formula & symmetry & case & method & remark & isotropic ⁹¹Zr hyperfine coupling a [MHz] \\
\hline
baddeleyite (ZrO$_{2}$) & - & Ge$_{Zr}$-Vac$_{O}$ complex, charge -1, spin 1/2, on the O site with 3 Zr at a mean 2.09 Å, about C1 symmetry, nucleus: Zr with 6 O at 2.04 to 2.28 Å, 2.89 Å from the atom with the most spin & DD-PBE0 on HSE06 geometries & the isotropic part is numerically unsure by about 3 MHz; the isotropic part lacks core polarization & -17.6 \\
HfZrO4 & Pc & Ti on Hf's site next to Y on Zr's site, polar orthorhombic phase, Hf and Zr in alternate (001) planes, charge 0, spin 1/2, about C1 symmetry, nucleus: Zr with 7 O at 1.98 to 2.29 Å, 3.15 Å from the atom with the most spin & DD-PBE0 on HSE06 geometries & hardly checked against measurements for such a metal; a lower, rearranged state exists; the isotropic part is numerically unsure by about 3 MHz; the isotropic part lacks core polarization & 3.48 \\